Nb7Mo [I4/mmm], (100) surface, 9.2 Å film | DFT-HSE06 | WF: 4.59 eV
Al₄Au₃PdY₂ [P4̄m2], substitutional platinum impurity at the palladium site, 1 in 4 | DFT-HSE06 (remark: doubtful: it includes the strain energy of another functional's geometry) | energy of substitution: -0.40 eV
Fe7GaN2 [Fm-3m], O substituting for N, 1 in 8 | DFT-HSE06 | total magnetic moment per cell: 74.03 μB | highest spin moment of any atom: 3.195 μB
GaLa₃MnS₇ [P6₃], neutral interstitial hydrogen atom, 24-atom cell, from the pure elements | DFT-PBEsol (remark: not the ground state) | ΔE_f: 1.06 eV
LaFI2 [P63/mmc], sheet, 1 layer | HSE06+D3 | valence band maximum below the vacuum level: 7.17 eV
Fe₂Rb₄S₅ [P1̄], neutral interstitial copper atom, 44-atom cell, from the pure elements | DFT-PBEsol (remark: not the ground state; doubtful) | ΔE_f: -0.13 eV
ordered InAs₀.₅Sb₀.₅(100) surface [P4/nmm], 8.5 Å film | DFT-HSE06 (remark: doubtful) | WF: 4.53 eV
Hf₅NbRu₄(110) surface [P4/mmm], 9.1 Å film | r2SCAN+rVV10 | N(E) within ~0.2 eV of E_F: 0.612 states/eV per atom
CIn₂La₆O [Fm3̄m], substitutional boron impurity at the carbon site, 1 in 4 | HSEsol | N(E) within ~0.4 eV of E_F: 0.413 states/eV per atom
tugtupite (AlBeClNa₄O₁₂Si₄), neutral silicon self-interstitial, 46-atom cell, from the pure elements | r2SCAN+D3(BJ) (remark: doubtful: it includes the strain energy of another functional's geometry) | ΔE_f: 4.10 eV
MgPt₂Si₂(010) surface [C2/m], 10.3 Å film | DFT-r2SCAN | N(E) within ~0.2 eV of E_F: 0.364 states/eV per atom
Au3Cu [Pm-3m], Ta substituting for Cu, 1 in 8 | DFT-r2SCAN | a: 4.028 Å | mean dopant–neighbour distance over the 12 closest atoms: 2.855 Å | relative change in volume per atom: 1.202 %
NbPV [P31m], neutral niobium-on-vanadium antisite, 27-atom cell, from the pure elements | DFT-HSE06 (remark: doubtful: it includes the strain energy of another functional's geometry) | ΔE_f: 0.55 eV
Ir2CoZn [R3m], (11-20) surface, 8.1 Å film | DFT-PBEsol | N(E) within ~0.2 eV of E_F: 1.088 states/eV per atom | spin polarization around the Fermi energy: -18.61 % | highest spin moment of any atom: 1.808 μB
GeSbTe3, sheet | HISS | N(E) within ~0.4 eV of E_F: 0.399 states/eV per atom
ordered Cd₀.₂₅Hg₀.₇₅Te(112̄0) surface [R3m], 4.6 Å film | DFT-PBEsol | calculated smallest direct gap: 1.449 eV
AgCa₄Pd [P4/mcc], substitutional nickel impurity at the palladium site, 1 in 4 | MS1 | N(E) within ~0.4 eV of E_F: 0.650 states/eV per atom
ordered NbW₀.₅Mo₀.₅ [P4/mmm] | DFT-HSE06 | calculated energy gap: 0.00 eV
Ba₄CuIrZn₂(112̄0) surface [P6̄m2], 8.9 Å film | GAM | N(E) within ~0.2 eV of E_F: 0.865 states/eV per atom
AlC₂TaTi₂ [P3̄m1], substitutional cadmium impurity at the aluminum site, 25% Cd | DFT-r2SCAN | a: 3.087 Å | c: 18.91 Å | mean dopant–neighbour distance over the 12 closest atoms: 3.075 Å | relative change in volume per atom: 1.524 %
IrAl2O6 [P42/mnm], neutral O vacancy (site 2 of 2), 36-atom cell | DFT-r2SCAN | N(E) within ~0.4 eV of E_F: 0.432 states/eV per atom
InBr3 [C2/m], sheet, 3 layers | r2SCAN+D3(BJ) | CBM depth below vacuum: 4.31 eV
CrGe₂LiO₆ [C2/c] | HISS | calculated energy gap: 5.90 eV
Ta2AlO6 [P42/mnm], (001) surface, 13.4 Å film | vdW-DF2 | WF: 5.26 eV